Calculated properties

| compound | space group | system | method | result |
|---|---|---|---|---|
| K$_5$SnAs$_3$ | P2$_1$/c | (001) in-plane biaxial strain of +1% | LDA | theoretical minimum direct energy gap 0.549 eV |
| gallium telluride (GaTe) | - | 2D form | WC | ionization potential 5.3 eV |
| CoFePt$_2$Ni$_4$ | Pmmm | (001) in-plane biaxial strain of +1.6% | LDA | N(E) within ~0.2 eV of E$_F$ 1.339 states/eV per atom; spin polarization P close to the Fermi level -60.82 %; largest single-site spin moment (m$_{max}$) 2.713 μB; elastic strain energy 5.272 meV per atom; average in-plane stress (σ$_{xx}$ + σ$_{yy}$)/2 (tensile > 0) 4.761 GPa |
| marcasite-type ruthenium diarsenide | Pnnm | under 4 GPa pressure | GGA-PBE | lowest zone-center optical phonon frequency (negative if imaginary) 127.1 cm-1 |